Computed values

rev-vdW-DF2 run on β-Si3N4(0001) with surface densities of 6.0 nm⁻² for NH2 and 6.0 nm⁻² for NH, band of the scissor of NH2 bonded to Si (one mode per cell) at the reacting site before the step N-HfCl3* + N2H4 → N-HfCl2(NHNH2)* + HCl (earlier: HfCl4 binds at N-H and loses Cl as HCl), 1.5 nm² cell (remark: not checked against measurements) finished: IR intensity per cell with the field normal to the surface = 20 km/mol
PBEsol run on amorphous SiO2 with 4.1 OH per nm², band of the O-H stretch of weakly hydrogen-bonded OH bonded to Si (one mode per cell) at the reacting site before the step O-H* + O-Ru(C5H5)* → (O)2Ru* + CpH (earlier: RuCp2 binds at O-H and loses Cp as CpH), 1.5 nm² cell (remark: not checked against measurements; one small patch, and a learned potential made the glass; rough, from few k-points) finished: in-plane infrared intensity Ix + Iy per cell = 320 km/mol
r2SCAN+rVV10 run on hydrogen-terminated silicon (100)-(2×1) with one hydrogen atom at each end of every dimer, band of the C-C stretch of CH bonded to two C (mixed with the bend of CH bonded to two C; the 3rd highest in wavenumber of 3 such; one mode per cell) at the reacting site after the step Si-H* + CoCp2 → Si-C5H5* + CoH(C5H5), 1.2 nm² cell (remark: not checked against measurements; the product may have lower forms) finished: IR intensity per cell with the field normal to the surface = 0.1 km/mol
rev-vdW-DF2 run on amorphous InGaZnO4 slab bearing 6.9 OH per square nanometer of surface, band of the antisymmetric W-F stretch of F bonded to W (mixed with the W-O stretch of OH bonded to Ga and W; the lower in wavenumber of 2 such; one mode per cell) at the reacting site before the step O-WF5* + H2O → O-WF4(OH)* + HF (earlier: WF6 binds at O-H and loses F as HF), 1.2 nm² cell (remark: not checked against measurements; one small patch, and a learned potential made the glass; less sure, as it couples to atoms that were held) finished: IR intensity per cell with the field normal to the surface = 4.7 km/mol
PBEsol run on clean Ru(0001) surface, band of the C-H stretch of CH3 bonded to N (the 7th highest in wavenumber of 7 such; one mode per cell) at the reacting site after the step Ta(NMe2)5 → Ta(NMe2)4* + NMe2*, 1.0 nm² cell (remark: not checked against measurements; another conformer than in r2SCAN+rVV10; the product may have lower forms) finished: IR intensity per cell with the field normal to the surface = 0.4 km/mol
rev-vdW-DF2 run on H2S/zb-ZnS(110) (one molecule per top-layer Zn, 1/3 dissociated into SH and H), band of the S-H stretch of hydrogen-bonded SH2 bonded to Zn (the lower in wavenumber of 2 such; one mode per cell) at the reacting site after the step S-H* + MoO2Cl2 → S-MoO2Cl* + HCl, 1.2 nm² cell (remark: not checked against measurements; the product may have lower forms) finished: IR intensity per cell with the field normal to the surface = 22 km/mol
PBEsol run on monoclinic HfO2(001) surface after amination, with 3.8 bridging NH2 per nm² and 3.8 bridging OH per nm², band of the Hf-N stretch of NH bonded to three Hf (mixed with the bend of NH bonded to three Hf; the higher in wavenumber of 2 such; one mode per cell) at the reacting site after the step N-H* + HfCl4 → N-HfCl3* + HCl, 1.1 nm² cell (remark: not checked against measurements; the product may have lower forms; rough, from few k-points) finished: in-plane infrared intensity Ix + Iy per cell = 4.9 km/mol
PBEsol run on hydroxylated (0001) surface of α-Al2O3 at a bridging OH coverage of 15.3 nm⁻², band of the skeletal bend at C bonded to O and Ru (mixed with the skeletal bend at Ru bonded to six C and O; the 2nd highest in wavenumber of 3 such; 2 modes per cell) at the reacting site after the step Ru(dmbd)(CO)3 → Ru(dmbd)(CO)2* + CO (dmbd = 2,3-dimethylbutadiene), 1.4 nm² cell (remark: not checked against measurements; the product may have lower forms; less sure, as it couples to atoms that were held) finished: IR intensity per cell with the field normal to the surface = 1.6 km/mol